DFT results

- bixbyite In2O3 [#206], (Mg_In–Mo_In) defect complex, charge +1, spin 1/2, on the In site with 6 O at a mean 2.18 Å and the In site with 6 O at a mean 2.19 Å, about C1 symmetry, nucleus: In with 6 O at 2.11 to 2.43 Å, 3.41 Å from the atom with the most spin: r2SCAN on HSE06 geometries (remark: the isotropic part lacks core polarization) isotropic ¹¹⁵In hyperfine coupling a 47.0 MHz, axial ¹¹⁵In hyperfine coupling b (A∥ = a + 2b) 0.53 MHz
- zinc-blende InP [F-43m], Cd on In's site next to Cd on In's site, charge -1, spin 1/2, about C2v symmetry, nucleus: In with 4 P at 2.55 to 2.56 Å, 10.54 Å from the atom with the most spin, mean of 2 alike: PBEsol on HSE06 geometries (remark: probably depends on the cell's size; rough, as it's sensitive to the k-mesh; the isotropic part lacks core polarization) isotropic ¹¹⁵In hyperfine coupling a -12.2 MHz, axial ¹¹⁵In hyperfine coupling b (A∥ = a + 2b) 2.03 MHz